Simulation summary

When Ca2Al(OH)6I·2H2O (P1) is calculated with r2SCAN+rVV10, the electric field gradient (EFG) V$_{zz}$ at aluminum nuclei is 0.184 ×10²¹ V/m², the quadrupole asymmetry parameter for aluminum is 0.20, the unsigned quadrupole coupling constant (QCC) of Al is 0.651 MHz, the highest pure quadrupole resonance frequency of aluminum is 0.194 MHz, the electric field gradient (EFG) V$_{zz}$ at iodine nuclei is 6.32 ×10²¹ V/m² and the quadrupole asymmetry parameter for iodine is 0.31.
We ran r2SCAN on Sc2CoZn (Cmcm) and found that its electric field gradient (EFG) V$_{zz}$ at scandium nuclei is -0.66 ×10²¹ V/m², its quadrupole asymmetry parameter for scandium is 0.91, its unsigned quadrupole coupling constant (QCC) of Sc is 3.54 MHz, its highest pure quadrupole resonance frequency of scandium is 0.691 MHz, its electric field gradient (EFG) V$_{zz}$ at cobalt nuclei is 1.17 ×10²¹ V/m² and its quadrupole asymmetry parameter for cobalt is 0.80.
We ran r2SCAN on orthorhombic CaRhBi (Pnma, #62) and found that its electric field gradient (EFG) V$_{zz}$ at bismuth nuclei is 30.0 ×10²¹ V/m², its quadrupole asymmetry parameter for bismuth is 0.01, its unsigned quadrupole coupling constant (QCC) of Bi is 306 MHz and its highest pure quadrupole resonance frequency of bismuth is 51.0 MHz.
When tetragonal La$_2$FeCuN (P4/mmm, #123) is calculated with r2SCAN, the electric field gradient (EFG) V$_{zz}$ at copper nuclei is 0.78 ×10²¹ V/m², the quadrupole asymmetry parameter for copper is 0.00, the unsigned quadrupole coupling constant (QCC) of Cu is 4.15 MHz, the highest pure quadrupole resonance frequency of copper is 2.07 MHz, the electric field gradient (EFG) V$_{zz}$ at nitrogen nuclei is -0.64 ×10²¹ V/m² and the quadrupole asymmetry parameter for nitrogen is 0.00.
When orthorhombic Cs$_2$KLuAs$_2$ (Ibam, #72) is calculated with r2SCAN+rVV10, the electric field gradient (EFG) V$_{zz}$ at cesium nuclei is -5.77 ×10²¹ V/m², the quadrupole asymmetry parameter for cesium is 0.82, the unsigned quadrupole coupling constant (QCC) of Cs is 0.479 MHz, the highest pure quadrupole resonance frequency of cesium is 0.095 MHz, the electric field gradient (EFG) V$_{zz}$ at potassium nuclei is -3.46 ×10²¹ V/m² and the quadrupole asymmetry parameter for potassium is 0.30.
We ran r2SCAN+rVV10 on tetragonal NpP$_2$S$_6$ (P4$_2$/m, #84) and found that its electric field gradient (EFG) V$_{zz}$ at phosphorus nuclei is 1.57 ×10²¹ V/m² and its quadrupole asymmetry parameter for phosphorus is 0.20.
When YIr2Ge2 (P4/nmm) is calculated with r2SCAN, the electric field gradient (EFG) V$_{zz}$ at yttrium nuclei is 2.85 ×10²¹ V/m² and the quadrupole asymmetry parameter for yttrium is 0.00.
When Ca3Zn2Sn4 (C2/m) is calculated with r2SCAN, the electric field gradient (EFG) V$_{zz}$ at zinc nuclei is 1.31 ×10²¹ V/m², the quadrupole asymmetry parameter for zinc is 0.97, the unsigned quadrupole coupling constant (QCC) of Zn is 3.86 MHz and the highest pure quadrupole resonance frequency of zinc is 1.03 MHz.
We ran r2SCAN+rVV10 on TlPrP2Se6 (P21/c) and found that its electric field gradient (EFG) V$_{zz}$ at thallium nuclei is 6.40 ×10²¹ V/m² and its quadrupole asymmetry parameter for thallium is 0.40.
We ran r2SCAN on orthorhombic TiNi$_5$Pt$_6$ (Cmmm, #65) and found that its electric field gradient (EFG) V$_{zz}$ at titanium nuclei is -1.48 ×10²¹ V/m², its quadrupole asymmetry parameter for titanium is 0.90, its unsigned quadrupole coupling constant (QCC) of Ti is 8.84 MHz and its highest pure quadrupole resonance frequency of titanium is 1.73 MHz.
We ran r2SCAN on tetragonal VPt$_9$In$_2$ (P4/mmm, #123) and found that its electric field gradient (EFG) V$_{zz}$ at vanadium nuclei is -3.20 ×10²¹ V/m², its quadrupole asymmetry parameter for vanadium is 0.00, its unsigned quadrupole coupling constant (QCC) of V is 4.03 MHz, its highest pure quadrupole resonance frequency of vanadium is 0.863 MHz, its electric field gradient (EFG) V$_{zz}$ at indium nuclei is 1.33 ×10²¹ V/m² and its quadrupole asymmetry parameter for indium is 0.00.
We ran r2SCAN+rVV10 on triclinic C$_{24}$H$_{20}$Cd$_2$Cl$_2$N$_{12}$O$_2$ (P$\bar{1}$, #2) and found that its electric field gradient (EFG) V$_{zz}$ at chlorine nuclei is 8.29 ×10²¹ V/m², its quadrupole asymmetry parameter for chlorine is 0.18, its unsigned quadrupole coupling constant (QCC) of Cl is 16.4 MHz and its highest pure quadrupole resonance frequency of chlorine is 8.23 MHz.
We ran r2SCAN on orthorhombic RhTaO$_4$ (Cmmm, #65) and found that its electric field gradient (EFG) V$_{zz}$ at rhodium nuclei is -2.17 ×10²¹ V/m², its quadrupole asymmetry parameter for rhodium is 1, its electric field gradient (EFG) V$_{zz}$ at tantalum nuclei is 24.9 ×10²¹ V/m², its quadrupole asymmetry parameter for tantalum is 0.92, its unsigned quadrupole coupling constant (QCC) of Ta is 1912 MHz and its highest pure quadrupole resonance frequency of tantalum is 372 MHz.
We ran r2SCAN on Hf2V3Ru (R-3m) and found that its electric field gradient (EFG) V$_{zz}$ at hafnium nuclei is -5.43 ×10²¹ V/m², its quadrupole asymmetry parameter for hafnium is 0.00, its unsigned quadrupole coupling constant (QCC) of Hf is 443 MHz, its highest pure quadrupole resonance frequency of hafnium is 94.9 MHz, its electric field gradient (EFG) V$_{zz}$ at vanadium nuclei is -0.57 ×10²¹ V/m² and its quadrupole asymmetry parameter for vanadium is 0.85.
We ran r2SCAN+rVV10 on monoclinic BPN$_3$H$_9$ (P2$_1$/c, #14) and found that its electric field gradient (EFG) V$_{zz}$ at boron nuclei is 0.66 ×10²¹ V/m², its quadrupole asymmetry parameter for boron is 0.31, its unsigned quadrupole coupling constant (QCC) of B is 0.645 MHz, its highest pure quadrupole resonance frequency of boron is 0.328 MHz, its electric field gradient (EFG) V$_{zz}$ at phosphorus nuclei is -9.33 ×10²¹ V/m² and its quadrupole asymmetry parameter for phosphorus is 0.07.
We ran r2SCAN on orthorhombic Zr$_2$GaGe$_3$ (Amm2, #38) and found that its electric field gradient (EFG) V$_{zz}$ at gallium nuclei is -6.24 ×10²¹ V/m², its quadrupole asymmetry parameter for gallium is 0.00, its unsigned quadrupole coupling constant (QCC) of Ga is 25.8 MHz and its highest pure quadrupole resonance frequency of gallium is 12.9 MHz.
When orthorhombic Sr$_2$Ni$_5$Ge$_4$ (Fmmm, #69) is calculated with r2SCAN, the electric field gradient (EFG) V$_{zz}$ at strontium nuclei is 5.33 ×10²¹ V/m², the quadrupole asymmetry parameter for strontium is 0.47, the unsigned quadrupole coupling constant (QCC) of Sr is 39.3 MHz, the highest pure quadrupole resonance frequency of strontium is 6.44 MHz, the electric field gradient (EFG) V$_{zz}$ at germanium nuclei is -7.95 ×10²¹ V/m² and the quadrupole asymmetry parameter for germanium is 0.89.
When orthorhombic BaIn$_2$ThCl$_8$ (Pmmm, #47) is calculated with r2SCAN+rVV10, the electric field gradient (EFG) V$_{zz}$ at barium nuclei is 4.57 ×10²¹ V/m², the quadrupole asymmetry parameter for barium is 0.79, the unsigned quadrupole coupling constant (QCC) of Ba is 26.1 MHz, the highest pure quadrupole resonance frequency of barium is 14.3 MHz, the electric field gradient (EFG) V$_{zz}$ at indium nuclei is 2.84 ×10²¹ V/m² and the quadrupole asymmetry parameter for indium is 0.24.
We ran r2SCAN+rVV10 on CaLaBi6 (P4/mmm) and found that its electric field gradient (EFG) V$_{zz}$ at calcium nuclei is 0.14 ×10²¹ V/m², its quadrupole asymmetry parameter for calcium is 0.00, its unsigned quadrupole coupling constant (QCC) of Ca is 0.140 MHz, its highest pure quadrupole resonance frequency of calcium is 0.030 MHz, its electric field gradient (EFG) V$_{zz}$ at lanthanum nuclei is 0.29 ×10²¹ V/m² and its quadrupole asymmetry parameter for lanthanum is 0.00.
When rhombohedral Li$_8$CeS$_6$ (R$\bar{3}$, #148) is calculated with r2SCAN, the electric field gradient (EFG) V$_{zz}$ at cerium nuclei is -1.27 ×10²¹ V/m², the quadrupole asymmetry parameter for cerium is 0.00, the electric field gradient (EFG) V$_{zz}$ at sulfur nuclei is -0.82 ×10²¹ V/m², the quadrupole asymmetry parameter for sulfur is 0.45, the unsigned quadrupole coupling constant (QCC) of S is 1.37 MHz and the highest pure quadrupole resonance frequency of sulfur is 0.709 MHz.
We ran r2SCAN+rVV10 on orthorhombic CsCuAm$_2$S$_4$ (Cmcm, #63) and found that its electric field gradient (EFG) V$_{zz}$ at cesium nuclei is 5.32 ×10²¹ V/m², its quadrupole asymmetry parameter for cesium is 0.78, its unsigned quadrupole coupling constant (QCC) of Cs is 0.442 MHz, its highest pure quadrupole resonance frequency of cesium is 0.088 MHz, its electric field gradient (EFG) V$_{zz}$ at copper nuclei is -2.22 ×10²¹ V/m² and its quadrupole asymmetry parameter for copper is 0.58.
When hexagonal vanadium monoselenide (VSe) (P6$_3$/mmc, #194) is calculated with r2SCAN, the electric field gradient (EFG) V$_{zz}$ at vanadium nuclei is -1.09 ×10²¹ V/m², the quadrupole asymmetry parameter for vanadium is 0.16, the unsigned quadrupole coupling constant (QCC) of V is 1.37 MHz, the highest pure quadrupole resonance frequency of vanadium is 0.293 MHz, the electric field gradient (EFG) V$_{zz}$ at selenium nuclei is 2.31 ×10²¹ V/m² and the quadrupole asymmetry parameter for selenium is 0.57.
When tetragonal Nb$_2$Co$_5$GaB$_2$ (P4/mbm, #127) is calculated with r2SCAN, the electric field gradient (EFG) V$_{zz}$ at niobium nuclei is 6.74 ×10²¹ V/m², the quadrupole asymmetry parameter for niobium is 0.19, the unsigned quadrupole coupling constant (QCC) of Nb is 52.2 MHz, the highest pure quadrupole resonance frequency of niobium is 8.67 MHz, the electric field gradient (EFG) V$_{zz}$ at gallium nuclei is 3.21 ×10²¹ V/m² and the quadrupole asymmetry parameter for gallium is 0.00.
When tetragonal NbW$_8$ (I4/mmm, #139) is calculated with r2SCAN, the electric field gradient (EFG) V$_{zz}$ at niobium nuclei is -1.54 ×10²¹ V/m², the quadrupole asymmetry parameter for niobium is 0.00, the unsigned quadrupole coupling constant (QCC) of Nb is 11.9 MHz and the highest pure quadrupole resonance frequency of niobium is 1.99 MHz.